Calculated properties

- Fe5Ag4Ni (space group Pmmm): EAM (force field) Hill-averaged shear modulus G_H 23.35 GPa, Young's modulus (Voigt–Reuss–Hill average) 65.81 GPa, ω_max(Γ) of the simulation cell 232.2 cm⁻¹, Hill-averaged Poisson ratio 0.409, longitudinal acoustic velocity (polycrystalline average) 4.128 km/s, isotropic aggregate V_S 1.620 km/s
- Mo10 Ta2 Ti3 W1 (space group Pmmm): MACE-MPA-0 (machine-learned potential) Hill-averaged shear modulus G_H 81.33 GPa, Young's modulus (Voigt–Reuss–Hill average) 219.7 GPa, ω_max(Γ) of the simulation cell 258.6 cm⁻¹, excess enthalpy over a mechanical mixture of P42/mmc TaW2Mo5 and P42/mmc TaTi2Mo5 -22.94 meV/atom, Hill-averaged Poisson ratio 0.351, longitudinal acoustic velocity (polycrystalline average) 5.777 km/s
- C1 Ge2 Si2 (space group Cm): MACE-MPA-0 (machine-learned potential) Hill-averaged shear modulus G_H 41.54 GPa, Young's modulus (Voigt–Reuss–Hill average) 110.1 GPa, Hill-averaged Poisson ratio 0.325, H_V (empirical estimate) 6.272 GPa, longitudinal acoustic velocity (polycrystalline average) 6.151 km/s, isotropic aggregate V_S 3.131 km/s
- MnRuCoSi (space group F-43m): MACE-MPA-0 (machine-learned potential) Hill-averaged shear modulus G_H 103.5 GPa, Young's modulus (Voigt–Reuss–Hill average) 266.7 GPa, stiffness matrix element C11 312.0 GPa, stiffness matrix element C12 159.8 GPa, stiffness matrix element C44 127.2 GPa, Hill-averaged Poisson ratio 0.289